Simulation summary

AlGaP2 (space group P-4m2), -3% biaxial strain in the (001) plane, other dimensions held
functional: GGA-PBEsol
average distance from each atom to its closest neighbor: 2.314 Å
distance from phosphorus to the closest atom in its first coordination shell: 2.308 Å
maximum distance from P to its first-shell neighbors: 2.321 Å

VPt2Se6 (space group P-3m1, No. 164), lattice fixed to that of TaPt2Se6
functional: rev-vdW-DF2
average distance from each atom to its closest neighbor: 2.531 Å
⟨dNN⟩ (V site, 6-fold coordination): 2.555 Å

silver aluminate (space group P3m1, No. 156), lattice fixed to that of AgGaO2
functional: LDA
average distance from each atom to its closest neighbor: 1.873 Å
⟨dNN⟩ (Al site, 4-fold coordination): 1.827 Å

RuNiGe4 (space group R-3m), +2% biaxial strain in the (10-10) plane, other dimensions held
functional: r²SCAN
average distance from each atom to its closest neighbor: 2.505 Å
distance from nickel to the closest atom in its first coordination shell: 2.496 Å
maximum distance from Ni to its first-shell neighbors: 2.524 Å

YNi2B2C (space group I4/mmm), +3% biaxial strain in the (110) plane, other dimensions held
functional: GGA-PBEsol
average distance from each atom to its closest neighbor: 1.874 Å
distance from nickel to the closest atom in its first coordination shell: 2.114 Å
maximum distance from Ni to its first-shell neighbors: 2.114 Å

ordered TiS1.75Te0.25 (space group R3m, No. 160), lattice fixed to that of Sn4S7Te
functional: GGA-PBEsol
average distance from each atom to its closest neighbor: 2.408 Å
⟨dNN⟩ (Ti site, 6-fold coordination): 2.533 Å

MgZn5O6 (space group P31m, No. 157), ε_biax = -2.25% in the (0001) plane, all other strains zero
functional: GGA-PBE
average distance from each atom to its closest neighbor: 1.965 Å
distance from magnesium to the closest atom in its first coordination shell: 1.951 Å
maximum distance from Mg to its first-shell neighbors: 1.961 Å

lonsdaleite (carbon), ε_biax = -4.5% in the (10-10) plane, all other strains zero
functional: GGA-PBE
average distance from each atom to its closest neighbor: 1.492 Å
distance from carbon to the closest atom in its first coordination shell: 1.492 Å
maximum distance from C to its first-shell neighbors: 1.526 Å

mercuric chloride, two-dimensional (2D) nanosheet, lattice fixed to that of CdCl2
functional: GGA-PBEsol
average distance from each atom to its closest neighbor: 2.665 Å
height difference Δz between the highest and lowest atoms: 3.001 Å
⟨dNN⟩ (Hg site, 6-fold coordination): 2.665 Å

Ti2NbN3 (space group I4/mmm, No. 139), ε_biax = +2.25% in the (001) plane, all other strains zero
functional: r²SCAN
average distance from each atom to its closest neighbor: 2.117 Å
distance from niobium to the closest atom in its first coordination shell: 2.184 Å
maximum distance from Nb to its first-shell neighbors: 2.203 Å

TeMoO6, two-dimensional (2D) nanosheet
functional: GGA-PBE
average distance from each atom to its closest neighbor: 1.832 Å
height difference Δz between the highest and lowest atoms: 6.561 Å
unit-cell parameter a: 3.750 Å
lattice constant b: 3.840 Å
⟨dNN⟩ (Te site, 5-fold coordination): 1.952 Å

βII-lithium orthovanadate, ε_biax = +1.5% in the (001) plane, all other strains zero
functional: GGA-PBEsol
average distance from each atom to its closest neighbor: 1.814 Å
distance from vanadium to the closest atom in its first coordination shell: 1.715 Å
maximum distance from V to its first-shell neighbors: 1.724 Å

MgLiSn (space group F-43m, No. 216), +3% uniaxial deformation along [111], cell otherwise fixed
functional: GGA-PBEsol
average distance from each atom to its closest neighbor: 2.766 Å
distance from lithium to the closest atom in its first coordination shell: 2.766 Å
maximum distance from Li to its first-shell neighbors: 2.801 Å

NiAgIn (space group P3m1, No. 156), +2% uniaxial deformation along [1-100], cell otherwise fixed
functional: GGA-PBEsol
average distance from each atom to its closest neighbor: 2.679 Å
distance from nickel to the closest atom in its first coordination shell: 2.663 Å
maximum distance from Ni to its first-shell neighbors: 3.284 Å

In3GaTeSe3 (space group P3m1, No. 156), ε_biax = +2.4% in the (0001) plane, all other strains zero
functional: PBE+D3(BJ)
average distance from each atom to its closest neighbor: 2.679 Å
distance from tellurium to the closest atom in its first coordination shell: 2.705 Å
maximum distance from Te to its first-shell neighbors: 2.705 Å

ordered Cd0.5Zn0.5S (space group P-4m2, No. 115), ε_biax = -4.5% in the (001) plane, all other strains zero
functional: GGA-PBE
average distance from each atom to its closest neighbor: 2.348 Å
distance from cadmium to the closest atom in its first coordination shell: 2.482 Å
maximum distance from Cd to its first-shell neighbors: 2.482 Å

TaRhCo2 (space group P4/mmm, No. 123), ε_biax = +1.5% in the (100) plane, all other strains zero
functional: GGA-PBEsol
average distance from each atom to its closest neighbor: 2.617 Å
distance from tantalum to the closest atom in its first coordination shell: 2.617 Å
maximum distance from Ta to its first-shell neighbors: 2.639 Å

SrCdO2 (space group P4/mmm, No. 123), lattice fixed to that of SrFeO2
functional: GGA-PBEsol
average distance from each atom to its closest neighbor: 2.092 Å
⟨dNN⟩ (Cd site, 4-fold coordination): 1.925 Å

Sc3Y2N5 (space group R-3m, No. 166), lattice fixed to that of Sc3In2N5
functional: GGA-PBE
average distance from each atom to its closest neighbor: 2.280 Å
⟨dNN⟩ (Y site, 6-fold coordination): 2.354 Å

RuGe2 (space group Cmce, No. 64), ε_biax = +2% in the (001) plane, all other strains zero
functional: r²SCAN
average distance from each atom to its closest neighbor: 2.565 Å
distance from germanium to the closest atom in its first coordination shell: 2.509 Å
maximum distance from Ge to its first-shell neighbors: 3.122 Å

RbNaCO3 (space group P3m1), -1.5% uniaxial strain along [0001], other dimensions held
functional: GGA-PBEsol
average distance from each atom to its closest neighbor: 1.749 Å
distance from sodium to the closest atom in its first coordination shell: 2.400 Å
maximum distance from Na to its first-shell neighbors: 3.413 Å

ordered In0.125Al0.875N (space group P3m1, No. 156), lattice fixed to that of GaAl7N8
functional: GGA-PBE
average distance from each atom to its closest neighbor: 1.888 Å
⟨dNN⟩ (In site, 4-fold coordination): 2.080 Å

HfSi2O6 (space group C222), +3.6% shear strain between [100] and [010]
functional: LDA
average distance from each atom to its closest neighbor: 1.647 Å
distance from hafnium to the closest atom in its first coordination shell: 1.911 Å
maximum distance from Hf to its first-shell neighbors: 1.924 Å

CdZnNI (space group R3m, No. 160), lattice fixed to that of MgZnNI
functional: GGA-PBE
average distance from each atom to its closest neighbor: 2.435 Å
⟨dNN⟩ (Cd site, 3-fold coordination): 2.434 Å

HfTiIr2Si4 (space group Pm, No. 6), -3% uniaxial deformation along [010], cell otherwise fixed
functional: r²SCAN
average distance from each atom to its closest neighbor: 2.402 Å
distance from hafnium to the closest atom in its first coordination shell: 2.449 Å
maximum distance from Hf to its first-shell neighbors: 2.979 Å

ScNbGe2 (space group Pmn21), +1.5% biaxial strain in the (100) plane, other dimensions held
functional: GGA-PBE
average distance from each atom to its closest neighbor: 2.667 Å
distance from scandium to the closest atom in its first coordination shell: 2.725 Å
maximum distance from Sc to its first-shell neighbors: 3.135 Å

Ga3As2Sb (space group P3m1, No. 156)
functional: GGA-PBEsol
average distance from each atom to its closest neighbor: 2.480 Å
unit-cell parameter a: 4.113 Å
c: 10.09 Å
⟨dNN⟩ (Ga site, 4-fold coordination): 2.521 Å

SnMoSe4 (space group P-6m2, No. 187), ε_biax = -3% in the (0001) plane, all other strains zero
functional: rev-vdW-DF2
average distance from each atom to its closest neighbor: 2.640 Å
distance from tin to the closest atom in its first coordination shell: 2.720 Å
maximum distance from Sn to its first-shell neighbors: 2.720 Å

WTe2, sheet, +4% uniaxial strain in its plane, at right angles to a shortest lattice vector, other dimensions held
functional: GGA-PBE
average distance from each atom to its closest neighbor: 2.760 Å
height difference Δz between the highest and lowest atoms: 4.126 Å
distance from tellurium to the closest atom in its first coordination shell: 2.711 Å
maximum distance from Te to its first-shell neighbors: 2.907 Å

TiMoAl4 (space group Amm2), +2% biaxial strain in the (010) plane, other dimensions held
functional: GGA-PBEsol
average distance from each atom to its closest neighbor: 2.688 Å
distance from aluminum to the closest atom in its first coordination shell: 2.668 Å
maximum distance from Al to its first-shell neighbors: 2.937 Å

NbMoIrAg (space group Pmm2), on the lattice of WMoIrAg
functional: LDA
average distance from each atom to its closest neighbor: 2.735 Å
⟨dNN⟩ (Nb site, 12-fold coordination): 2.764 Å

PbS, sheet
functional: GGA-PBEsol
average distance from each atom to its closest neighbor: 2.662 Å
height difference Δz between the highest and lowest atoms: 2.804 Å
unit-cell parameter a: 4.167 Å
⟨dNN⟩ (Pb site, 3-fold coordination): 2.854 Å